At the r2SCAN-D4//ωB97X-D3(BJ) level, the gas-phase dissociative ionization e⁻ + GeFCl2 → GeCl2 + F⁺ + 2 e⁻ (remark: not checked against measurements) shows a thermodynamic threshold (T = 0 K) of 20.86 eV.

According to ωB97M-V//ωB97X-D3(BJ), the gas-phase dissociative electron attachment e⁻ + Zr(OEt)4 → Zr(OEt)3 + OEt⁻ (remark: not checked against measurements) has a thermodynamic threshold (T = 0 K) of 3.26 eV.

According to r2SCAN-D4//ωB97X-D3(BJ), the electron-induced loss of a singly charged chlorine cation from gas-phase NbCl₅ leaving neutral NbCl₄ and 2 free electrons (remark: not checked against measurements) has a thermodynamic threshold (T = 0 K) of 16.14 eV.

According to CCSD(T)//ωB97X-D3(BJ), the electron-attachment-induced fragmentation of vapor-phase ZrOBr₂ into ZrBr₂⁻ and neutral O (remark: not checked against measurements; a ground state's spin is unsure) has a thermodynamic threshold (T = 0 K) of 6.07 eV.

At the r2SCAN-D4//ωB97X-D3(BJ) level, the gas-phase ion-pair formation e⁻ + InMe(vinyl) → In(vinyl)⁺ + CH3⁻ + e⁻ (remark: not checked against measurements) shows a thermodynamic threshold (T = 0 K) of 8.52 eV.

At the PBE0-D3(BJ)//ωB97X-D3(BJ) level, the gas-phase dissociative ionization e⁻ + NbOBr → NbBr⁺ + O + 2 e⁻ (remark: not checked against measurements) shows a thermodynamic threshold (T = 0 K) of 14.47 eV.

At the PBE0-D3(BJ)//ωB97X-D3(BJ) level, Cl-atom loss on electron ionization of gaseous ReO₂Cl (products: ReO₂⁺ + Cl + 2 e⁻) (remark: not checked against measurements; a ground state's spin is unsure) shows a thermodynamic threshold (T = 0 K) of 13.97 eV.

According to PBE0-D3(BJ)//ωB97X-D3(BJ), the gas-phase dissociative electron attachment e⁻ + Ni(CO)(PMe3) → Ni(PMe3)⁻ (as loosely held pieces) + CO (remark: not checked against measurements; the double hybrid and the other functionals disagree) has a thermodynamic threshold (T = 0 K) of 2.04 eV.

At the ωB97M-V//ωB97X-D3(BJ) level, Cl-atom loss on electron ionization of gaseous CF₂Cl (products: CF₂⁺ + Cl + 2 e⁻) (remark: not checked against measurements) shows a thermodynamic threshold (T = 0 K) of 13.41 eV.

According to PBE0-D3(BJ)//ωB97X-D3(BJ), O-atom loss on electron ionization of gaseous RuOF₃ (products: RuF₃⁺ + O + 2 e⁻) (remark: not checked against measurements; a ground state's spin is unsure) has a thermodynamic threshold (T = 0 K) of 14.43 eV.

At the B2GP-PLYP-D3(BJ)//ωB97X-D3(BJ) level, the gas-phase ion-pair formation e⁻ + VMe → V⁺ + CH3⁻ + e⁻ (remark: not checked against measurements) shows a thermodynamic threshold (T = 0 K) of 8.81 eV.

According to r2SCAN-D4//ωB97X-D3(BJ), the gas-phase dissociative ionization e⁻ + MoF4Cl → MoF4 + Cl⁺ + 2 e⁻ (remark: not checked against measurements) has a thermodynamic threshold (T = 0 K) of 16.03 eV.

According to CCSD(T)//ωB97X-D3(BJ), the electron-induced loss of a singly charged chlorine cation from gas-phase SiClBr₂ leaving neutral SiBr₂ and 2 free electrons (remark: not checked against measurements) has a thermodynamic threshold (T = 0 K) of 15.70 eV.

According to B2GP-PLYP-D3(BJ)//ωB97X-D3(BJ), the gas-phase dissociative electron attachment e⁻ + Cu(acac)(OH2) → Cu(OH2) + acac⁻ (acac: acetylacetonato) (remark: not checked against measurements) has a thermodynamic threshold (T = 0 K) of 1.24 eV.

At the ωB97M-V//ωB97X-D3(BJ) level, dissociative electron attachment to gas-phase CHF₂OCH₃ yielding H⁻ and CHF₂OCH₂ (parent molecule: difluoromethyl methyl ether) (remark: not checked against measurements) shows a thermodynamic threshold (T = 0 K) of 3.47 eV.

According to PBE0-D3(BJ)//ωB97X-D3(BJ), the gas-phase dissociative electron attachment e⁻ + GeMe2(NMe2) → GeMe(NMe2) + CH3⁻ (remark: not checked against measurements) has a thermodynamic threshold (T = 0 K) of 1.60 eV.

At the PBE0-D3(BJ)//ωB97X-D3(BJ) level, the gas-phase dissociative ionization e⁻ + CuCp(OH) → CuCp + OH⁺ + 2 e⁻ (remark: not checked against measurements; the double hybrid and the other functionals disagree) shows a thermodynamic threshold (T = 0 K) of 15.93 eV.

At the r2SCAN-D4//ωB97X-D3(BJ) level, the gas-phase dissociative electron attachment e⁻ + C2HF3 → CHF=CF + F⁻ (parent molecule: trifluoroethylene) (remark: not checked against measurements) shows a thermodynamic threshold (T = 0 K) of 2.06 eV.

According to B2GP-PLYP-D3(BJ)//ωB97X-D3(BJ), the gas-phase dissociative electron attachment e⁻ + Bi(OMe)2 → Bi(OMe)⁻ + OCH3 (remark: not checked against measurements) has a thermodynamic threshold (T = 0 K) of 1.02 eV.

According to r2SCAN-D4//ωB97X-D3(BJ), the gas-phase dissociative ionization e⁻ + HfCl(NH2)3 → Hf(NH2)3⁺ + Cl + 2 e⁻ (remark: not checked against measurements) has a thermodynamic threshold (T = 0 K) of 11.30 eV.

According to B2GP-PLYP-D3(BJ)//ωB97X-D3(BJ), the OH⁻ + CoCl₂ fragmentation channel in DEA to gaseous CoCl₂(OH) (remark: not checked against measurements) has a thermodynamic threshold (T = 0 K) of 0.01 eV.

At the r2SCAN-D4//ωB97X-D3(BJ) level, ion-pair production in the gas phase (e + GaF₃(CO) → CO⁺ + GaF₃⁻ + e) (remark: not checked against measurements) shows a thermodynamic threshold (T = 0 K) of 12.44 eV.

According to r2SCAN-D4//ωB97X-D3(BJ), the gas-phase ion-pair formation e⁻ + NiCl2(NCMe) → NiCl(NCMe)⁺ + Cl⁻ + e⁻ (NCMe: acetonitrile) (remark: not checked against measurements) has a thermodynamic threshold (T = 0 K) of 7.14 eV.

According to B2GP-PLYP-D3(BJ)//ωB97X-D3(BJ), the gas-phase dissociative ionization e⁻ + Hf(SiMe3)(OMe)3 → Hf(OMe)3 + SiMe3⁺ + 2 e⁻ (remark: not checked against measurements) has a thermodynamic threshold (T = 0 K) of 9.03 eV.

According to PBE0-D3(BJ)//ωB97X-D3(BJ), the gas-phase ion-pair formation e⁻ + Hf(NMe2)2(OiPr) → Hf(NMe2)2⁺ + OiPr⁻ + e⁻ (remark: not checked against measurements) has a thermodynamic threshold (T = 0 K) of 8.99 eV.

At the ωB97M-V//ωB97X-D3(BJ) level, the gas-phase ion-pair formation e⁻ + SnMeI3 → SnI3⁻ + CH3⁺ + e⁻ (remark: not checked against measurements) shows a thermodynamic threshold (T = 0 K) of 8.47 eV.

According to ωB97M-V//ωB97X-D3(BJ), the gas-phase ion-pair formation e⁻ + Ni(CO)2(CNMe) → Ni(CO)(CNMe)⁻ + CO⁺ + e⁻ (CNMe: methyl isocyanide) (remark: not checked against measurements; the double hybrid and the other functionals disagree) has a thermodynamic threshold (T = 0 K) of 15.16 eV.

According to ωB97M-V//ωB97X-D3(BJ), the gas-phase ion-pair formation e⁻ + C2F5CH=CH2 → C2F5⁻ + C2H3⁺ + e⁻ (parent molecule: 3,3,4,4,4-pentafluoro-1-butene) (remark: not checked against measurements) has a thermodynamic threshold (T = 0 K) of 11.09 eV.

At the PBE0-D3(BJ)//ωB97X-D3(BJ) level, the capture of a free electron by vapor-phase ZrO(OH)₂ with dissociation to ZrO(OH)⁻ + OH (remark: not checked against measurements) shows a thermodynamic threshold (T = 0 K) of 4.00 eV.

According to PBE0-D3(BJ)//ωB97X-D3(BJ), the electron-attachment-induced fragmentation of vapor-phase TiOF₂ into TiF₂⁻ and neutral O (remark: not checked against measurements) has a thermodynamic threshold (T = 0 K) of 5.64 eV.

At the r2SCAN-D4//ωB97X-D3(BJ) level, the gas-phase dissociative electron attachment e⁻ + GeClI3 → GeClI2 + I⁻ (remark: not checked against measurements) shows a thermodynamic threshold (T = 0 K) of -0.76 eV.

At the CCSD(T)//ωB97X-D3(BJ) level, electron-induced heterolytic cleavage of gas-phase BiI into the Bi cation and the I anion (remark: not checked against measurements; an atom's spin-orbit lowering may be too small) shows a thermodynamic threshold (T = 0 K) of 6.29 eV.